First-principles data

perovskite-type YRh3B (Pm-3m)
functional: r2SCAN
Bader partial charge averaged over Y sites: 1.76 e
Bader partial charge averaged over Rh sites: -0.56 e
Bader partial charge averaged over B sites: -0.07 e